Simulation summary

rev-vdW-DF2//r2SCAN+rVV10 gives the reaction O-H* + Si(nPr)(OMe)3 → O-Si(nPr)(OMe)2* + MeOH (first ligand exchange) on hydroxylated m-HfO2(-111) (2.3 terminal OH nm⁻², 2.3 bridging OH nm⁻²) (1.31 nm² cell) (remark: not checked against measurements) an adsorption energy of the reactant before it reacts (negative values mean binding) of -1.75 eV, a reaction energy with both reactants and products at infinite separation of -1.28 eV, a best-site reaction energy including product desorption, from separated reactants to separated products (best of the sites found) of -1.62 eV, an energy of reaction from isolated reactants to adsorbed products, before any product desorbs of -2.33 eV and an energy required to desorb the gaseous product of 1.04 eV.
B2GP-PLYP-D3(BJ)//ωB97X-D3(BJ) gives the gas-phase dissociation In(acac)3 → In(acac)2 + acac (acac: acetylacetonato) (remark: not checked against measurements) a ΔE_diss(0 K) of 4.01 eV.
r2SCAN with HSE06 band edges predicts that interstitial Mg in Al7BN8 [Cm] (an ordered alloy) (remark: a lower state may be missing; the guest may have taken a host atom's site; the carriers may be the host's own) has a ZPL for capture of a valence-band hole (initial charge state +1) of 2.90 eV, a Franck–Condon shift for hole capture at charge +1 of 1.31 eV and a luminescence band width at 300 K for capture of a hole by the defect with charge +1 of 0.78 eV.
DFT (r2SCAN) gives an O atom (bonded to 4 Zn; 3.61 Å from the defect) (the lower in coupling of 2 such) at interstitial H (charge +1; as a hydroxyl; nearest metals Zn at 2.3 Å, Zn at 2.4 Å, Zn at 2.4 Å, Zn at 2.6 Å and Zn at 2.7 Å) in amorphous In-Ga-Zn oxide (In:Ga:Zn = 1:1:4) (remark: such values missed their lab check; a learned potential made the glass; includes a lasting rearrangement of the glass) a ¹⁷O quadrupole coupling constant (C_Q) of -1.15 MHz and a η (EFG) of 0.89.
DFT (r2SCAN) predicts that GaN [P63mc] (wurtzite structure, in biaxial tension in (11-20), equal strains in the plane, free along its normal) (remark: past the first instability in r2SCAN) has a minimum phonon frequency over q-points commensurate with a small supercell at a biaxial strain of 14% (excluding acoustic modes at Γ, imaginary given as negative) of 2.81 THz.
PBE0-D3(BJ)/SMD//B3LYP-D4 gives the aqueous-phase scission of the Si-O linkage by HCl in the Si(CH3)(OH)2-OSiH3 cluster representing a low-κ SiCOH dielectric (3 further explicit waters, etchant at 1 mol/L, its parts already together, associative path) (remark: this method missed its lab check; in ωB97M-V/SMD it lies below a neighboring minimum, so is no barrier from that side) a free energy of the second transition state (Si–O bond breaking) relative to the isolated reactants at 25 °C of 87.9 kJ mol⁻¹.
transition-state theory on PBE0-D3(BJ) gives the gas-phase reaction Al(NEtMe)3 + H2O → Al(NEtMe)2(OH) + HNEtMe (remark: not checked against measurements; the saddle lies below the separated products; the reactants first form a complex; the barrier from the reactants' complex may be much higher) a log10 of the effective first-order rate constant in s⁻¹ for 100 Pa of coreactant at 300 °C of 6.7 and a log10 of the effective first-order rate constant in s⁻¹ for 100 Pa of coreactant at 400 °C of 5.9.
r2SCAN on r2SCAN+rVV10 geometries predicts that one Kr atom in densified amorphous SiO2 (at one cell's bottleneck, in a ring of 8 Si and 8 O atoms, centred 1.69 Å from the nearest atom of the undisturbed glass, closest contact Kr to O 2.60 Å) (remark: not checked against measurements; the glass is a bond-switching model) has an energy barrier for permeation from the gas phase to the highest saddle point on the most favourable path through the glass of 3.11 eV and an energy barrier for diffusion along the easiest path through the glass (highest point minus lowest-energy site) of 2.86 eV.
B2GP-PLYP-D3(BJ)//ωB97X-D3(BJ) predicts that the dissociative attachment process e + La(SiH3)Cl2 → Cl + La(SiH3)Cl⁻ in the gas phase (remark: not checked against measurements) has a thermodynamic threshold (T = 0 K) of 3.93 eV.
DFT (r2SCAN) predicts that an O atom (bonded to 1 Ga and 2 Zn; 3.28 Å from the defect) at interstitial H (charge -1; as H on metal; nearest metals Zn at 1.7 Å, Zn at 1.7 Å, Ga at 2.8 Å, Ga at 3.0 Å and Ga at 3.4 Å) in In-Ga-Zn oxide (amorphous, 1:3:2 metal atomic ratio) (remark: not checked against measurements; a learned potential made the glass; usually not the lowest form at this charge; without the cell's charged background, about 0.2 eV higher per unit of positive charge; with the core hole its sign may differ) has an initial-state chemical shift of the O 1s binding energy from its mean in the defect-free film of -0.47 eV and an initial-state ΔBE(O 1s) vs. the same atom without the defect of 0.01 eV.
r2SCAN+rVV10 gives the reaction MoO2Cl2 → MoO2Cl* + Cl* at a full inhibitor layer of (diethylamino)trimethylsilane (bound by SiMe3(NEt2) → C4H10N* + SiC3H9*; 1.3 per nm²) on clean molybdenum (110) surface (1.54 nm² cell) (remark: not checked against measurements; the inhibitors move aside, over an unknown barrier) a reaction energy from the separated reactants to the adsorbed products of -4.41 eV.
r2SCAN+rVV10 gives an antiparallel bilayer of WS2 on MoS2 with its upper layer shifted 1/6 of the cell's long diagonal from AbA AcA stacking (sites lettered from the bottom, anions in capitals, strained to a common lattice, AbA BaB is at 1/3) (remark: not checked against measurements) an energy difference ΔE with respect to the AbA BaB stacking order of 42.78 meV per unit cell, a perpendicular distance between facing atomic planes of neighbouring layers of 3.451 angstrom and a potential step (top vacuum minus bottom vacuum) of 20.1 mV.